amorphous form of InGaZnO₄, O atom (bonded to 2 Ga and 1 Zn; 3.94 Å from the defect) at interstitial H (charge -1; as a hydroxyl; nearest metals Ga at 2.4 Å, In at 2.5 Å, In at 2.7 Å, In at 2.9 Å and In at 3.1 Å) by HSE06 on r2SCAN geometries (remark: such values missed their lab check; a learned potential made the glass; metals trap two of the electrons, and in HSE06 such forms are almost never as stable as charge +1; includes a lasting rearrangement of the glass) → quadrupole coupling C_Q of ¹⁷O 5.72 MHz